Simulation summary

[r2SCAN meta-GGA] (10-10)-oriented AsHfMo surface [#189], 12.2 Å film: specific surface energy = 2.12 J m⁻²
[optB88-vdW] C7Ta4Zr3 [#12], point defect Ti(Zr) (site 1 of 2), 1 in 9: density of states within about 0.4 eV of the Fermi energy = 0.280 states/eV per atom
[r2SCAN meta-GGA] Hg3STe2 [#5]: average electron effective mass = 0.38 m_0
[r2SCAN meta-GGA] (100)-oriented GeHfTe surface [#129], 5.8 Å film: computed energy band gap = 0.00 eV
[HSE06 hybrid DFT] HfMoN [#156], point defect C(N), 1 in 9: density of states within about 0.4 eV of the Fermi energy = 0.276 states/eV per atom
[BEEF-vdW] GaMg3 [#221]: density of states within about 0.4 eV of the Fermi energy = 0.435 states/eV per atom
[HISS+SOC] (001)-oriented I3InSn surface [#12], 11.6 Å film: conduction band minimum below the vacuum level = 3.65 eV
[vdW-DF-cx] Cu3IrMg4 [#123], neutral point defect Mg(Cu) (site 3 of 3), 32-atom cell, from the pure elements (remark: doubtful: it includes the strain energy of another functional's geometry): defect formation enthalpy ΔHf = 0.79 eV